When orthorhombic La2Os2Co [Cmce] is calculated with PBE, the max. atomic spin moment ms is 1.020 Bohr magnetons.